Computed values

Formula; Space group; System; Functional; Remark; Result
O₅PW; Pnma, #62; -; DFT (PBE); doubtful; density of states within about 0.4 eV of the Fermi energy 0.368 states/eV per atom
HfO₈TaTi₂; Pmmm, #47; -; DFT (PBEsol); doubtful: the cells may be in different spin or electronic states, so their differences needn't come from the stated change; density of states within about 0.4 eV of the Fermi energy 0.434 states/eV per atom
Be₁₂Co; I4/mmm, #139; (001) biaxial strain, ε = -1.5%; DFT (r2SCAN); -; density of states within about 0.4 eV of the Fermi energy 0.156 states/eV per atom
Co₆Ge₅SiZr; P-6m2, #187; +1.5% [1-100] uniaxial strain; DFT (PBEsol); -; "density of states within about 0.4 eV of the Fermi energy 0.722 states/eV per atom; strain energy 2.366 meV/atom; stress along the uniaxial loading direction (positive for tension) 4.122 GPa"